Simulation summary

We ran PBE0-D3(BJ)/SMD//B3LYP-D4 with 12 explicit outer waters on the aqueous ligand exchange [Fe(H2O)6]²⁺ + F⁻ → [FeF(H2O)5]⁺ + H2O (remark: the same calculation in ωB97M-V/SMD missed its lab check; the method's mean absolute error on like measurements is 2.2 log units) and found that its binding constant expressed as log10 K at 25 °C is 3.7. When the formation of [Co(C3H3N2)(H2O)5]²⁺ from [Co(H2O)6]³⁺ and C3H3N2⁻ in aqueous solution with release of H2O (ligand, in any protonation state: imidazole) is calculated with ωB97M-V/C-PCM//B3LYP-D4 with no outer waters (remark: the same calculation in ωB97M-V/SMD missed its lab check; a ligand is largely a radical, so the oxidation state is only formal), the binding constant expressed as log10 K at 25 °C is 50.0. When the ligand substitution [In(H2O)6]³⁺ + HPO4²⁻ → [In(HPO4)(H2O)5]⁺ + H2O in water (ligand, in any protonation state: phosphate) is calculated with LC-ωPBE-D3(BJ)/SMD//B3LYP-D4 with no outer waters (remark: the same calculation in ωB97M-V/SMD missed its lab check; the method's mean absolute error on like measurements is 8.8 log units), the binding constant expressed as log10 K at 25 °C is 21.5. When the reaction of [Ni(H2O)6]²⁺ with C6H4NO2⁻ in water to give [Ni(C6H4NO2)(H2O)4]⁺ and 2 H2O (ligand, in any protonation state: picolinate) is calculated with PBE0-D3(BJ)/SMD//B3LYP-D4 with no outer waters (remark: the same calculation in ωB97M-V/SMD missed its lab check; the method's mean absolute error on like measurements is 8.8 log units), the binding constant expressed as log10 K at 25 °C is 14.1. When [Zn(H2O)6]^2+ + C2H3N3 <=> [Zn(C2H3N3)(H2O)5]^2+ + H2O (aqueous) (ligand, in any protonation state: 1,2,4-triazole) is calculated with ωB97M-V/SMD//B3LYP-D4 with no outer waters (remark: this method missed its lab check; the method's mean absolute error on like measurements is 8.1 log units), the binding constant expressed as log10 K at 25 °C is 1.4 and the standard Gibbs free energy of reaction at 25 °C is -8.1 kJ mol⁻¹. We ran PBE0-D3(BJ)/SMD//B3LYP-D4 with no outer waters on the formation of [Ru(C2H4N4)(OH)(H2O)4]²⁺ from [Ru(H2O)6]³⁺ and C2H3N4⁻ in aqueous solution with release of H2O (ligand, in any protonation state: 3-amino-1,2,4-triazole) (remark: the same calculation in ωB97M-V/SMD missed its lab check; the method's mean absolute error on like measurements is 8.8 log units) and found that its binding constant expressed as log10 K at 25 °C is 35.1. We ran r2SCAN-D4/SMD//B3LYP-D4 with 12 explicit outer waters on the solution-phase equilibrium C3H2O4²⁻ + [Cd(H2O)7]²⁺ ⇌ [Cd(C3H2O4)(H2O)6]⁰ + H2O (solvent: water) (ligand, in any protonation state: malonate) (remark: the same calculation in ωB97M-V/SMD missed its lab check; the method's mean absolute error on like measurements is 1.9 log units) and found that its binding constant expressed as log10 K at 25 °C is 2.7. We ran r2SCAN-D4/SMD//B3LYP-D4 with no outer waters on the aqueous equilibrium [Ag(NH3)2]⁺ + NH3 ⇌ [Ag(NH3)3]⁺ (remark: the same calculation in ωB97M-V/SMD missed its lab check; the method's mean absolute error on like measurements is 8.8 log units) and found that its binding constant expressed as log10 K at 25 °C is -1.7. When the aqueous equilibrium [Bi(H2O)8]³⁺ + C2H8N2 ⇌ [Bi(C2H8N2)(H2O)5]³⁺ + 3 H2O (ligand, in any protonation state: ethylenediamine) is calculated with LC-ωPBE-D3(BJ)/SMD//B3LYP-D4 with no outer waters (remark: the same calculation in ωB97M-V/SMD missed its lab check; the method's mean absolute error on like measurements is 8.8 log units), the binding constant expressed as log10 K at 25 °C is 16.5. When the aqueous ligand substitution [AlF4(H2O)2]⁻ + F⁻ → [AlF5(H2O)]²⁻ + H2O is calculated with ωB97M-V/C-PCM//B3LYP-D4 with no outer waters (remark: the same calculation in ωB97M-V/SMD missed its lab check), the binding constant expressed as log10 K at 25 °C is 9.7. When [CeF3(H2O)5]⁺(aq) + F⁻(aq) ⇌ [CeF4(H2O)4](aq) + H2O is calculated with PBE0-D3(BJ)/SMD//B3LYP-D4 with 12 explicit outer waters (remark: the same calculation in ωB97M-V/SMD missed its lab check; the method's mean absolute error on like measurements is 2.2 log units), the binding constant expressed as log10 K at 25 °C is 4.6. We ran r2SCAN-D4/SMD//B3LYP-D4 with 12 explicit outer waters on the aqueous ligand exchange [IrCl(H2O)5]²⁺ + Cl⁻ → [IrCl2(H2O)4]⁺ + H2O (remark: the same calculation in ωB97M-V/SMD missed its lab check; the method's mean absolute error on like measurements is 1.9 log units) and found that its binding constant expressed as log10 K at 25 °C is 0.6. We ran ωB97M-V/SMD//B3LYP-D4 with 12 explicit outer waters plus a DLPNO-CCSD(T) correction found without them on the aqueous equilibrium [TiCl3(H2O)3]⁺ + Cl⁻ ⇌ [TiCl4(H2O)2] + H2O (remark: the same calculation in ωB97M-V/SMD missed its lab check; the method's mean absolute error on like measurements is 2.3 log units) and found that its binding constant expressed as log10 K at 25 °C is -0.2. When the aqueous ligand exchange [CoF(H2O)5]²⁺ + F⁻ → [CoF2(H2O)4]⁺ + H2O is calculated with r2SCAN-D4/SMD//B3LYP-D4 with 12 explicit outer waters (remark: the same calculation in ωB97M-V/SMD missed its lab check; the method's mean absolute error on like measurements is 1.9 log units), the binding constant expressed as log10 K at 25 °C is -1.2. We ran PBE0-D3(BJ)/SMD//B3LYP-D4 with 12 explicit outer waters on [Mg(H2O)6]^2+ + NH3 <=> [Mg(NH3)(H2O)5]^2+ + H2O (aqueous) (remark: the same calculation in ωB97M-V/SMD missed its lab check; the method's mean absolute error on like measurements is 2.2 log units) and found that its binding constant expressed as log10 K at 25 °C is 2.1. We ran PBE0-D3(BJ)/SMD//B3LYP-D4 with 12 explicit outer waters on [Zn(NH3)(H2O)5]^2+ + NH3 <=> [Zn(NH3)2(H2O)4]^2+ + H2O (aqueous) (remark: the same calculation in ωB97M-V/SMD missed its lab check; the method's mean absolute error on like measurements is 2.2 log units) and found that its binding constant expressed as log10 K at 25 °C is 4.3. We ran r2SCAN-D4/SMD//B3LYP-D4 with no outer waters on the aqueous equilibrium [FeCl3(H2O)3] + Cl⁻ ⇌ [FeCl4]⁻ + 3 H2O (remark: the same calculation in ωB97M-V/SMD missed its lab check; the method's mean absolute error on like measurements is 8.8 log units) and found that its binding constant expressed as log10 K at 25 °C is 13.1. We ran PBE0-D3(BJ)/SMD//B3LYP-D4 with 12 explicit outer waters on the aqueous equilibrium [Fe(CN)4(H2O)2]²⁻ + CN⁻ ⇌ [Fe(CN)5(H2O)]³⁻ + H2O (ligand, in any protonation state: cyanide) (remark: the same calculation in ωB97M-V/SMD missed its lab check; the method's mean absolute error on like measurements is 2.2 log units; a species may have a lower form) and found that its binding constant expressed as log10 K at 25 °C is 10.8. We ran ωB97M-V/SMD//B3LYP-D4 with 12 explicit outer waters plus a DLPNO-CCSD(T) correction found without them on the aqueous ligand substitution [SbCl4(H2O)]⁻ + Cl⁻ → [SbCl5]²⁻ + H2O (remark: the same calculation in ωB97M-V/SMD missed its lab check; the method's mean absolute error on like measurements is 2.3 log units) and found that its binding constant expressed as log10 K at 25 °C is -1.7. When the formation of [Al(H2NSO3)(H2O)5]²⁺ from [Al(H2O)6]³⁺ and H2NSO3⁻ in aqueous solution with release of H2O (ligand, in any protonation state: sulfamate) is calculated with PBE0-D3(BJ)/SMD//B3LYP-D4 with 12 explicit outer waters (remark: the same calculation in ωB97M-V/SMD missed its lab check; the method's mean absolute error on like measurements is 2.2 log units), the binding constant expressed as log10 K at 25 °C is -0.4. We ran r2SCAN-D4/SMD//B3LYP-D4 with 12 explicit outer waters on the complex formation step NH3 + [Fe(NH3)(H2O)5]³⁺ ⇌ [Fe(NH3)2(H2O)4]³⁺ + H2O in aqueous medium (remark: the same calculation in ωB97M-V/SMD missed its lab check; the method's mean absolute error on like measurements is 1.9 log units) and found that its binding constant expressed as log10 K at 25 °C is 4.5. When the formation of [In(C3H4N2)(OH)(H2O)4]²⁺ from [In(H2O)6]³⁺ and C3H3N2⁻ in aqueous solution with release of H2O (ligand, in any protonation state: pyrazole) is calculated with PBE0-D3(BJ)/SMD//B3LYP-D4 with 12 explicit outer waters (remark: the same calculation in ωB97M-V/SMD missed its lab check; the method's mean absolute error on like measurements is 2.2 log units; a structure keeps a stray imaginary mode), the binding constant expressed as log10 K at 25 °C is 12.9. When [CrCl2(H2O)4]⁺(aq) + Cl⁻(aq) ⇌ [CrCl3(H2O)3](aq) + H2O is calculated with ωB97M-V/SMD//B3LYP-D4 with no outer waters (remark: this method missed its lab check; the method's mean absolute error on like measurements is 8.1 log units), the binding constant expressed as log10 K at 25 °C is 8.1 and the standard Gibbs free energy of reaction at 25 °C is -46.5 kJ mol⁻¹. When the formation of [In(NCS)(H2O)5]²⁺ from [In(H2O)6]³⁺ and NCS⁻ in aqueous solution with release of H2O (ligand, in any protonation state: thiocyanate) is calculated with ωB97M-V/SMD//B3LYP-D4 with 12 explicit outer waters (remark: this method missed its lab check; the method's mean absolute error on like measurements is 1.8 log units), the binding constant expressed as log10 K at 25 °C is 3.4 and the standard Gibbs free energy of reaction at 25 °C is -19.6 kJ mol⁻¹. When the aqueous-phase reaction [Co(H2O)6]²⁺ + C2H6O2 → [Co(C2H6O2)(H2O)4]²⁺ + 2 H2O (ligand, in any protonation state: ethylene glycol) is calculated with ωB97M-V/C-PCM//B3LYP-D4 with no outer waters (remark: the same calculation in ωB97M-V/SMD missed its lab check), the binding constant expressed as log10 K at 25 °C is 0.4. We ran r2SCAN-D4/SMD//B3LYP-D4 with 12 explicit outer waters on the complex formation step NH3 + [Cr(NH3)2(H2O)4]³⁺ ⇌ [Cr(NH3)3(H2O)3]³⁺ + H2O in aqueous medium (remark: the same calculation in ωB97M-V/SMD missed its lab check; the method's mean absolute error on like measurements is 1.9 log units) and found that its binding constant expressed as log10 K at 25 °C is 1.5. We ran ωB97M-V/SMD//B3LYP-D4 with no outer waters on the aqueous equilibrium [TiF(H2O)5]³⁺ + F⁻ ⇌ [TiF2(H2O)4]²⁺ + H2O (remark: this method missed its lab check; the method's mean absolute error on like measurements is 8.1 log units) and found that its binding constant expressed as log10 K at 25 °C is 35.4 and its standard Gibbs free energy of reaction at 25 °C is -202.0 kJ mol⁻¹. When the formation of [Al(HO2)(H2O)5]²⁺ from [Al(H2O)6]³⁺ and HO2⁻ in aqueous solution with release of H2O (ligand, in any protonation state: peroxide) is calculated with ωB97M-V/C-PCM//B3LYP-D4 with no outer waters (remark: the same calculation in ωB97M-V/SMD missed its lab check), the binding constant expressed as log10 K at 25 °C is 28.7. We ran PBE0-D3(BJ)/SMD//B3LYP-D4 with 12 explicit outer waters on the aqueous-phase ligand substitution [Ru(H2O)6]²⁺ + C3H2O4²⁻ → [Ru(C3H2O4)(H2O)4] + 2 H2O (ligand, in any protonation state: malonate) (remark: the same calculation in ωB97M-V/SMD missed its lab check; the method's mean absolute error on like measurements is 2.2 log units; a structure keeps a stray imaginary mode) and found that its binding constant expressed as log10 K at 25 °C is 9.8. When the aqueous equilibrium [Hg(NH3)4]²⁺ + NH3 ⇌ [Hg(NH3)5]²⁺ is calculated with ωB97M-V/SMD//B3LYP-D4 with no outer waters (remark: this method missed its lab check; the method's mean absolute error on like measurements is 8.1 log units), the binding constant expressed as log10 K at 25 °C is -1.8 and the standard Gibbs free energy of reaction at 25 °C is 10.5 kJ mol⁻¹. We ran PBE0-D3(BJ)/SMD//B3LYP-D4 with no outer waters on the aqueous-phase ligand substitution [Mg(H2O)6]²⁺ + C3H2O4²⁻ → [Mg(C3H2O4)(H2O)4] + 2 H2O (ligand, in any protonation state: malonate) (remark: the same calculation in ωB97M-V/SMD missed its lab check; the method's mean absolute error on like measurements is 8.8 log units) and found that its binding constant expressed as log10 K at 25 °C is 11.6. When the reaction of [Cu(H2O)6]²⁺ with C2H4NO2⁻ in water to give [Cu(C2H4NO2)(H2O)4]⁺ and 2 H2O (ligand, in any protonation state: glycinate) is calculated with PBE0-D3(BJ)/SMD//B3LYP-D4 with no outer waters (remark: the same calculation in ωB97M-V/SMD missed its lab check; the method's mean absolute error on like measurements is 8.8 log units), the binding constant expressed as log10 K at 25 °C is 19.3.